Simulation summary

crystal; space group; method; result
half-Heusler MgAgAs; -; r²SCAN; "density 5.54 g/cm³; energy above competing phases 58 meV/atom; cohesive energy 2.87 eV/atom"
NiTeO3·H2O; #9; r2SCAN+U; density 4.39 g/cm³
LiAg2BiNiO5; #12; r2SCAN+U; "density 7.09 g/cm³; energy above competing phases 11 meV/atom"
intermetallic Zr2CuAl3; #166; r²SCAN; "density 5.35 g/cm³; energy above competing phases -37 meV/atom; cohesive energy 4.91 eV/atom; states at Fermi level 0.52 per eV per atom"
intermetallic Mn2Cu; #139; r²SCAN; "density 7.18 g/cm³; energy above competing phases -96 meV/atom; cohesive energy 3.57 eV/atom; states at Fermi level 0.26 per eV per atom"
NiPd3Pt2Si3 (nickel palladium platinum silicide); #38; PBE; "density 11.14 g/cm³; cohesive energy 5.21 eV/atom; states at Fermi level 0.21 per eV per atom"
LaFe2As2 (lanthanum iron arsenide); #139; r²SCAN; "density 7.03 g/cm³; energy above competing phases 57 meV/atom; cohesive energy 4.52 eV/atom; states at Fermi level 0.33 per eV per atom"
FeNbCl6; P1; r2SCAN+U; "density 2.85 g/cm³; energy above competing phases 30 meV/atom"
TlMo6O17; P-3m1; r²SCAN; "density 4.68 g/cm³; energy above competing phases -10 meV/atom; cohesive energy 5.57 eV/atom; states at Fermi level 0.11 per eV per atom"
intermetallic Ti5CuIn3; #193; PBE; "density 6.51 g/cm³; cohesive energy 4.17 eV/atom; states at Fermi level 1.25 per eV per atom"
TiV2GeB4; #187; r²SCAN; "density 5.67 g/cm³; cohesive energy 6.12 eV/atom; states at Fermi level 0.46 per eV per atom"
TiRuS2I2; #44; r2SCAN+rVV10; "density 5.40 g/cm³; energy above competing phases 51 meV/atom; cohesive energy 4.33 eV/atom"